Computed values

Zr2N [P42/mnm], (211) surface
functional: r²SCAN
work function φ: 3.15 eV

wurtzite-derived Mg₂SbN₃ [Cmc2₁]
functional: r²SCAN
bulk modulus B0: 125 GPa

ordered CdTe₀.₈S₀.₂ [R3m]
functional: HSE06+D3
calculated E_gap: 1.19 eV

potassium tetrachromate [Pc]
functional: r²SCAN
net magnetization: 0.00 Bohr magnetons per atom

Ba3 Nb1 O6 [P1]
functional: r2SCAN+rVV10
average volume per atom: 17.3 Å3/atom

Ag1 As1 In2 Te2 [I-4m2]
functional: G₀W₀@r2SCAN, with spin-orbit coupling where it matters, averaged at 300 K, over all directions
average hole effective mass (G0W0): 0.382 m_e

Au1 K1 Se2 [P4/mbm], temperature: 300, mass of: K, mass: 133.0
functional: Boltzmann equation in r2SCAN, with K's mass set to 133
Tr(κph)/3 at room temperature from the phonon Boltzmann equation at the r2SCAN level, with one atomic species assigned a different mass: 1.82 W/m·K
r2SCAN Boltzmann-transport lattice thermal conductivity κl along the best-conducting direction at room temperature after mass substitution on one element: 4.35 W/m·K
r2SCAN BTE phonon thermal conductivity κph in the direction of poorest heat conduction at room temperature, with one element assigned a different mass: 0.56 W/m·K
r2SCAN-BTE phonon thermal conductivity anisotropy factor (highest/lowest direction) at room temperature after changing the atomic mass of one element: 7.77
isotopically pure average lattice thermal conductivity at room temperature (r2SCAN, BTE, one element's mass changed): 1.85 W/m·K
average frequency-normalised phonon broadening at room temperature from Boltzmann transport in r2SCAN with a modified mass for one element: 2.97 %

Ag4 Ba1 Te3 [P4/mmm]
functional: r2SCAN+rVV10
formation energy: -0.56 eV per atom

VB3 [C2/m], (100) surface
functional: r²SCAN
surface energy per unit area: 2.87 J/m^2

Ca1 Cu2 O4 [I4₁/a]
functional: Boltzmann equation in r2SCAN+U
relative contribution of phonon coherences to the lattice thermal conductivity at room temperature (BTE, r2SCAN+U): 1.98 %
lattice thermal conductivity anisotropy κ_max/κ_min at room temperature (r2SCAN+U, BTE): 1.33
r2SCAN+U BTE phonon thermal conductivity κph in the direction of poorest heat conduction at room temperature: 15.11 W/m·K
average frequency-normalised phonon broadening at room temperature from r2SCAN+U Boltzmann transport calculations: 0.96 %
directionally averaged κL at room temperature (BTE, r2SCAN+U): 16.75 W/m·K

Li3 Mg1 Zn1(11-20) surface [R3m]
functional: r²SCAN
remark: perhaps lowered by a distortion
surface energy per unit area: 0.66 J/m^2

Cs4 Sn2 Te7 [C2/c]
functional: r2SCAN+rVV10
bulk modulus B0: 12 GPa

LiSc4Ni3 [I4/mmm]
functional: r²SCAN
degree of current spin polarization (negative when minority-spin dominated): 0.00 %
smallest unscreened plasma frequency for any polarisation direction: 2.68 eV
largest plasma energy ħω_p along any direction: 4.13 eV
electron mean free path–resistivity product λρ_0: 13.6 10⁻¹⁶ Ω m²
ρ0λ along the optimal transport axis: 11.5 10⁻¹⁶ Ω m²
resistivity × electron MFP, worst axis: 22.0 10⁻¹⁶ Ω m²

praseodymium oxytelluride [I4/mmm]
functional: HSE06
remark: without LO-TO splitting
highest optical phonon frequency at Γ: 474 cm⁻¹

Se1 Si2 [Cmcm]
functional: B3LYP
high-frequency dielectric constant ε∞: 4.58
minimum optical phonon frequency at q = 0: 58 cm⁻¹
highest zone-centre vibrational frequency including the LO shift: 523 cm⁻¹

Ge1 K2 O15 Si6 [Cc]
functional: DD-RSH-CAM with spin-orbit coupling
calculated bandgap difference (lowest direct − fundamental, DD-RSH-CAM): 0.13 eV